DFT results

Q: What does r²SCAN+rVV10 give for a surface W atom (bonded to 10 W, and to Cl of the adsorbate; 0.1 Å above the adsorbate-free surface's top heavy atom) beside intact adsorbed SiMe3Cl on adsorbate-free W (110) facet (coverage 0.88 per nm²) (remark: at best metastable, as a reacted form is lower)?
A: The shortest bond length W-W is 2.75 Å, the longest bond length W-W is 3.18 Å and the bond length W-Cl (to the adsorbate) is 2.64 Å.